Task: estimate the r²SCAN+rVV10 result for a Cs$_{2}$WO$_{2}$F$_{4}$(010) slab in C2/m (6.1 Å thin film).
Answer: EA 2.39 eV

Task: estimate the r²SCAN+SOC result for a neutral Ti vacancy (site 3 of 3) in HfWTi3C5 in R3m (40-atom cell).
Answer: DOS within ~0.4 eV of E$_{F}$ 0.302 states/eV per atom

Q: What does rev-vdW-DF2 give for Zr$_{2}$WTiTe$_{8}$ in C2/m?
A: The formation energy per atom is -0.57 eV/atom.

Q: What does r2SCAN give for the (11-20) surface of SrCu2Se2 in P-3m1 (8.2 Å film)?
A: The surface energy per unit area is 0.44 J/m2.

Task: estimate the r2SCAN result for a V$_{2}$AlC(11$\bar{2}$0) slab in R3m (5.8 Å thin film).
Answer: DOS within ~0.2 eV of E$_{F}$ 0.531 states/eV per atom

Q: What does r2SCAN give for P$_{Se}$ (site 1 of 6) in TaWSSe$_{3}$ in Cm (1-in-12 replacement)?
A: The DOS within ~0.4 eV of E$_{F}$ is 0.321 states/eV per atom.

Q: What does r2SCAN give for LiNaPb$_{2}$Br$_{5}$Cl in P1?
A: The direction-averaged hole mass m$_{h}$ (harmonic mean) is 1.343 m_e and the excess enthalpy over a mechanical mixture of R3 LiNaPb$_{2}$Cl$_{6}$ and R3 LiNaPb$_{2}$Br$_{6}$ is 0.956 meV per atom.

Task: estimate the PBEsol result for the (110) surface of PbHfO3 in C2/m (11.2 Å film).
Answer: EA 2.55 eV

Q: What does r2SCAN give for a CsNaHgTe$_{2}$(100) slab in I$\bar{4}$m2 (11.9 Å thin film)?
A: The ionization potential is 4.30 eV.

Q: What does PBEsol give for a 3R-ScAgO$_{2}$(11$\bar{2}$0) slab (9.6 Å thin film)?
A: The ionization potential is 4.81 eV.

Task: estimate the r2SCAN result for a LaFeCoB$_{2}$(100) slab in I$\bar{4}$m2 (5.4 Å thin film).
Answer: surface energy per unit area 2.50 J/m2

Task: estimate the r2SCAN result for the (111) surface of Hf6Zr2N in Fm-3m (5.1 Å film).
Answer: surface energy per unit area 1.81 J/m2

Task: estimate the PBEsol result for a neutral Cu-on-Pt antisite (next to 8 Cu and 4 Pt) in Pt3Cu5 in Cmmm (32-atom cell).
Answer: DOS within ~0.4 eV of E$_{F}$ 0.652 states/eV per atom

Task: estimate the LDA result for V$_{As}^{0}$ in Y$_{6}$As$_{2}$PS$_{3}$ in P$\bar{1}$ (36 atoms per supercell).
Answer: DOS within ~0.4 eV of E$_{F}$ 0.355 states/eV per atom

Task: estimate the vdW-DF result for In$_{Ag}$ in NbMo$_{5}$PtAg in Pmm2 (1-in-4 replacement) (remark: doubtful: it includes the strain energy of another functional's geometry).
Answer: substitution energy E$_{sub}$ -0.59 eV

Q: What does HSE06 give for Ba$_{4}$AgAs in P2/m?
A: The calculated band-gap energy is 0.00 eV.